Calculated properties

When an O atom (of a hydroxyl; neighbours Zn at 2.00 Å (which has 4 O), In at 2.17 Å (5 O); H at 0.970 Å; 0.97 Å from the defect) at interstitial H (charge +1; as a hydroxyl; nearest metals Zn at 2.4 Å, Ga at 2.5 Å, In at 2.8 Å, In at 2.9 Å and Zn at 2.9 Å) in InGaZnO4 (amorphous) is calculated with r2SCAN with a full core hole (remark: such values missed their lab check; a learned potential made the glass; includes a lasting rearrangement of the glass), the shift of the onset of the O K-edge absorption (relative to the same atom without the defect) is 1.16 eV and the shift of the centroid of the O K-edge absorption (relative to the same atom without the defect) is 0.45 eV.